Simulation summary

Crystal, Space group, System, Functional, Remark, Result
SiClN(CH3)2* → SiN(CH3)2* + Cl* on Si-terminated HfSi(210) (b < c < a), -, -, harmonic transition-state theory on rev-vdW-DF2, this method missed its lab check on barriers, "log₁₀ of the forward rate constant k_f (s⁻¹) at 200 °C 12.2; log₁₀ of the forward rate constant k_f (s⁻¹) at 300 °C 12.3; log₁₀ of the forward rate constant k_f (s⁻¹) at 400 °C 12.4; log10 of the reverse rate constant in s⁻¹ at 300 °C, per site at unit coverages 9.1"
H3O⁺-assisted cleavage of the Ge–Si bond by HF in water for the Ge(OH)3-SiH3 cluster model of SiGe, -, "3 additional explicit water molecules, 1 M preassociated etchant, associative pathway", r²SCAN-D4/SMD//B3LYP-D4, this method missed its lab check; the change with temperature is unreliable; ωB97M-V's barriers for Ge and SiGe are far above those from measured etch rates, decadic logarithm of the Eyring–Polanyi rate per bond in s⁻¹ at 80 °C with the pre-formed etchant complex at 1 mol dm⁻³ -16.2
"SiMe3(NMe2) adsorbed on GaN(0001), with H on three in four of the top Ga atoms", -, "coverage 0.95 per nm², intact", r²SCAN+rVV10, the slab has an unscreened polarization field, distortion energy of the surface on adsorption 0.22 eV; deformation energy of the adsorbate 0.29 eV; adsorbate-surface interaction energy relative to the deformed fragments -1.56 eV; nonlocal vdW term of the adsorption energy -0.44 eV
gallium antimonide (GaSb), F-43m, "constant hydrostatic P = −2 GPa, tension ∥ [100], other σ_ij relaxed, σ and ε referenced to the state under P alone", DFT-r2SCAN, -, lateral strain in the [010] direction at 1% elongation -0.2 %; lateral strain in the [010] direction at 2.5% elongation -0.6 %; lateral strain in the [010] direction at 5% elongation -1.2 %; lateral strain in the [010] direction at 7.5% elongation -1.6 %; lateral strain in the [010] direction at 10% elongation -2.0 %; lateral strain in the [010] direction at 12.5% elongation -2.3 %
bare Ta(110), -, "ordered monolayer of the phosphonic acid C18H39O3P (R-PO(OH)2 → RPO3* + H2, R = octadecyl)", rev-vdW-DF2, "not checked against measurements; a small difference, which magnifies errors", differential reaction energy per molecule from 3.72 to 4.35 molecules/nm² (negative = favorable) -3.4 eV; differential reaction energy per molecule from 4.35 to 5.21 molecules/nm² (negative = favorable) -3.9 eV
Mg at the W Σ3 (111) symmetric tilt GB with [1-10] tilt axis (bcc), -, one impurity atom per 0.70 nm², DFT-r2SCAN, this method missed its lab check, "segregation energy at the most stable site, relative to a substitutional site in bulk W (negative = favorable segregation) -0.77 eV"
amorphous oxide with a metal composition of In:Ga:Zn = 1:2:1, -, "In atom (bonded to 6 O; 3.93 Å from the defect) at an O vacancy holding two H (charge 0; as two H on metals; the missing O was bonded to 2 In, 1 Ga and 1 Zn; nearest metals Zn at 2.1 Å, In at 2.2 Å, Ga at 2.3 Å, In at 2.4 Å and In at 3.3 Å)", HSE06 on r²SCAN geometries, "such values missed their lab check, which had only other elements; a learned potential made the glass; the sign means little, as η is near 1", ¹¹⁵In C_Q 236 MHz
monoclinic ZrO2, P21/c, "Ca on Zr's site next to Nb on Zr's site, in its lowest form at each charge", DD-r²SCAN, the supercell may bias an open shell's anisotropy; not checked against measurements, "lowest eigenvalue of the elastic dipole tensor in charge state -2, with the Fermi level at the VBM (positive for lattice expansion) 2.6 eV; second-largest principal value of the elastic dipole tensor P_ij at q = -2 with the Fermi level at the valence band edge (positive sign for expansion) 5.9 eV; P_max(q = -2, E_F = E_VBM), largest eigenvalue of the elastic dipole tensor (positive = expansion) 14.2 eV"
SiF3-SiF3 silicon cluster model with its Si-Si bond oxidized by H2O2 in aqueous solution, -, "alternative path (not the lowest found) via multi-step oxidation, 3 extra explicit waters, 1 M etchant", r²SCAN-D4/SMD//B3LYP-D4, this method missed its lab check, "effective activation Gibbs energy at 25 °C (maximum rise above the lowest preceding minimum, reactants included) 7.4 kJ mol⁻¹"
In-Ga-O in the amorphous phase (In:Ga at. ratio 1:5), -, "O atom (neighbours Ga at 1.84 Å (which has 4 O), Ga at 1.90 Å (5 O), In at 2.15 Å (5 O)), sample 8, generated by quenching, no defect introduced, smeared by 1 eV, energy axis anchored to the peak position measured for ZnO", r²SCAN with a full core hole, such values missed their lab check; a learned potential made the glass, O K-edge absorption onset at a cross section of 0.25 Mb 532.11 eV; O K-edge XAS centroid (528–548 eV) 539.11 eV; position of the 1st of 4 absorption peaks at the O K edge 534.2 eV; hν at the 2nd of 4 O K-edge absorption maxima 537.0 eV; energy position of peak 3 of 4 in the O K-edge absorption spectrum 540.9 eV; photon energy of the 4th of 4 absorption maxima at the oxygen K edge 544.5 eV
amorphous HfO2 on amorphous InGaZn4O7, -, Ga atom (bonded to 3 O at 1.86 to 1.89 Å and 1 N at 1.93 Å; bonded to the added N; 0.4 Å into the amorphous InGaZn4O7 from the interface) at an O vacancy with added N (charge +1; 0.2 Å into the amorphous HfO2 from the interface) in a stack, PBEsol ΔSCF on HSE06 geometries, atoms' shifts narrowly missed their lab check; one small model of the interface, "Ga 2p CLS vs. mean BE inside defect-free a-InGaZn4O7 -0.22 eV; initial-state term of the Ga 2p XPS chemical shift, measured from the mean peak position within the amorphous InGaZn4O7 layer of the model without the defect -0.01 eV; final-state term in ΔE_B(Ga 2p), taking the interior mean of the defect-free amorphous InGaZn4O7 as zero -0.21 eV"
CH2CH2I adsorbed on a (111) iridium surface already carrying 1.9 ethylcyclopentadienyl ligands per square nanometer, -, in-plane cell area 1.61 nm², rev-vdW-DF2, this method missed its lab check on clean surfaces, "formation energy referenced to gas-phase CH4, HI and H2 0.69 eV"